rhombohedral At3CsGe (R3m) was studied in r2SCAN+rVV10, where its splitting of the top two valence bands equals 0.85 eV.
Within r2SCAN+rVV10, Cs4OI2 (I4/mmm) is found to have a splitting of the top two valence bands of 0.00 eV.
Within r2SCAN, orthorhombic AcAsCaH2 (Cmcm) is found to have a splitting of the top two valence bands of 0.60 eV.
Within r2SCAN, orthorhombic CdMg14O16Zn (Pmmm) is found to have a splitting of the top two valence bands of 0.77 eV.
Within r2SCAN+rVV10, orthorhombic As4Ca3In2 (Pnnm) is found to have a splitting of the top two valence bands of 0.08 eV.
Within r2SCAN, tetragonal O6PtScTa (P42nm) is found to have a splitting of the top two valence bands of 0.00 eV.
Within r2SCAN, monoclinic BiO13P3Sr4 (P21/m) is found to have a splitting of the top two valence bands of 0.00 eV.
Pt2ZrO6 (P-31m) was studied in r2SCAN, where its splitting of the top two valence bands equals 0.00 eV.
triclinic C10H8BCl2N2 (P-1) was studied in r2SCAN+rVV10, where its splitting of the top two valence bands equals 2.57 eV.
tetragonal FO2PbSc (P4mm) was studied in r2SCAN, where its splitting of the top two valence bands equals 0.85 eV.
tetragonal CsNb3O10Ra2 (P4/mmm) was studied in r2SCAN, where its splitting of the top two valence bands equals 0.00 eV.
Within r2SCAN, tetragonal Au3O2Rb7 (I4/mmm) is found to have a splitting of the top two valence bands of 0.00 eV.
Within r2SCAN, cubic trizinc diphosphide (Zn3P2) (Ia-3) is found to have a splitting of the top two valence bands of 0.00 eV.
Within r2SCAN, cubic AgCaP (F-43m) is found to have a splitting of the top two valence bands of 0.00 eV.
orthorhombic F4Fr3K (Cmmm) was studied in r2SCAN, where its splitting of the top two valence bands equals 0.00 eV.
Within r2SCAN, orthorhombic CdK2O2 (Pbcn) is found to have a splitting of the top two valence bands of 0.00 eV.